{"compound": "Rb6InP3S14", "space_group": "C2/c", "system": "S vacancy, site 8f at 0.04 0.48 0.13, in the growth that favours it most", "method": "r2SCAN+rVV10 with HSE06 band edges", "remark": "From another starting structure this defect rearranged the whole cell, so a lower form exists, its energies are upper limits, and its levels may be wrong", "defect formation energy ΔHD,q (q = 0, EF = EV) [eV]": 0.10, "defect formation energy ΔHD,q (q = -1, EF = EV) [eV]": 2.68, "defect formation energy ΔHD,q (q = -2, EF = EV) [eV]": 5.29}
{"compound": "wurtzite GaN", "space_group": "P63mc", "system": "interstitial N next to interstitial N", "method": "DFT (r2SCAN)", "binding energy of the complex (N(i)^{1+} + N(i)^{1+} ⇌ (N(i)-N(i))^{2+}, positive = bound) [eV]": 1.55, "binding energy of the complex (N(i)^{0} + N(i)^{1+} ⇌ (N(i)-N(i))^{1+}, positive = bound) [eV]": 1.74, "binding energy of the complex (N(i)^{0} + N(i)^{0} ⇌ (N(i)-N(i))^{0}, positive = bound) [eV]": 1.62}
{"compound": "CrB-type scandium monosilicide", "space_group": "Cmcm", "system": "(010) surface plane, terminated by Sc over Si", "method": "DFT (r2SCAN)", "mean tensile surface stress (τ11 + τ22)/2 [N/m]": 0.9}
{"compound": "SrFeP2O7", "space_group": "P21/c", "system": "(100) surface, ending in SrO over PO, from the bulk band edges", "method": "r2SCAN+U", "E_vac − E_CBM [eV]": 0.67}
{"compound": "orthorhombic Ba3Al2F12", "space_group": "Pnnm", "system": "substitutional oxygen on the fluorine site, site 4f at 0 0.5 0.37", "method": "r2SCAN with HSE06 band edges", "emission FWHM at 300 K for electron capture in charge state 0 [eV]": 0.92}
{"compound": "NaSnGeCl5", "space_group": "C2/c", "method": "r2SCAN+rVV10", "energy above the convex hull [meV/atom]": 55, "cohesion energy [eV/atom]": 3.20, "ρ [g/cm^3]": 2.92, "ΔHf (incl. SOC) [eV/atom]": -1.298}
{"compound": "Cd0.886Zn0.114Se", "space_group": "F-43m", "system": "random alloy", "method": "r2SCAN+rVV10", "enthalpy of mixing [meV/atom]": 4.0, "regular-solution coefficient of the mixing energy [eV per shared site]": 0.079, "ρ [g/cm^3]": 5.59, "volume in excess of the Vegard's law prediction [%]": -0.1}
{"compound": "Pd2OCl2", "space_group": "I41/amd", "system": "(112) surface, ending in Cl over half a plane of Pd and PdO", "method": "DFT (r2SCAN)", "calculated surface gap [eV]": 0.43}
{"compound": "A-lanthanum oxide", "system": "substitutional hafnium on the lanthanum site next to the oxygen self-interstitial", "method": "PBE0", "E(1+/2+) - E_VBM [eV]": 0.91, "E(1−/1+) - E_VBM [eV]": 2.29}
{"compound": "Zr3Cu", "space_group": "P4/mmm", "system": "(100) surface, ending in half a plane of Zr over ZrCu", "method": "DFT (r2SCAN)", "mean tensile surface stress (τ11 + τ22)/2 [N/m]": 1.3}
{"compound": "monoclinic ZrMo2O8 (zirconium molybdate)", "space_group": "C2/m", "system": "interstitial hydrogen atom, in the growth that favours it most", "method": "r2SCAN+rVV10 with HSE06 band edges", "remark": "further charges may be stable", "ΔHf (EF = E_VBM + Eg/2) [eV]": -0.33}
{"compound": "monoclinic gallium oxide", "system": "substitutional calcium on the gallium site next to a vacancy on the gallium sublattice", "method": "PBE0", "remark": "Ca_Ga–v_Ga(0) can rearrange into a lower defect; Ca_Ga–v_Ga can rearrange into a lower defect; v_Ga(+1) can rearrange into a lower defect; the host may rearrange around v_Ga(+1); v_Ga can rearrange into a lower defect", "binding energy of the complex (Ca(Ga)^{1-} + V(Ga)^{1+} ⇌ (Ca(Ga)-V(Ga))^{0}, positive = bound) [eV]": 1.26}